With HSEsol, we obtain for a (110)-oriented surface of thortveitite-type scandium digermanate (space group No. 12) (5.1 Å thin film) a calculated band gap of 5.54 eV.
Calculations on a 2D sheet of TeSe$_2$ (space group No. 12) (2 ML) with HSE06+D3 yield a calculated band gap of 1.66 eV.
Calculations on a (110)-oriented film of HfPdCu (≈7 Å thick, Cu → Co substitution at the outermost Cu sites) with DFT-PBEsol yield a calculated band gap of 0.00 eV.
With HSEsol, we obtain for Pd$_2$AsTe (space group No. 187) a calculated band gap of 0.00 eV.
Calculations on a (010)-oriented surface of La$_2$CuSn$_6$ (space group No. 38) (6.7 Å thin film) with hybrid DFT (HSE06) yield a calculated band gap of 0.00 eV.
With MS0, we obtain for ScTi$_3$In$_3$ (space group No. 176) a calculated band gap of 0.00 eV.
Calculations on a (11-20)-oriented surface of RbY$_2$TlS$_4$ (space group No. 187) (10.0 Å thin film) with hybrid DFT (HSE06) yield a calculated band gap of 2.95 eV.
With rVV10, we obtain for MnAl (manganese aluminum) (space group No. 123) a calculated band gap of 0.00 eV.
Calculations on the (110) surface of IrPtGe4 (space group I41/amd) (4.2 Å film) with hybrid DFT (HSE06) yield a calculated band gap of 0.00 eV.
With HSE12, we obtain for a (010) film of Ti4In (about 8 Å thick ({001} on the underlying tetragonal axes)) a calculated band gap of 0.00 eV.
With HISS, we obtain for MoReS$_3$Te (space group No. 6) a calculated band gap of 0.00 eV.
With DFT (r2SCAN), we obtain for a (101)-oriented surface of TaCu$_5$ (space group No. 123) (7.8 Å thin film) a calculated band gap of 0.00 eV.
Calculations on beta-TiCu$_4$ with hybrid DFT (HSE06) yield a calculated band gap of 0.00 eV.
With HSEsol, we obtain for NbMoS$_2$Se$_2$ (space group No. 8) a calculated band gap of 0.00 eV.
With HISS, we obtain for a (001)-oriented surface of Na$_3$ScF$_6$ (sodium hexafluoroscandate) (space group No. 14) (8.1 Å thin film) a calculated band gap of 9.29 eV.
Calculations on BiSbSe$_3$ (space group No. 8) with N12-SX yield a calculated band gap of 0.83 eV.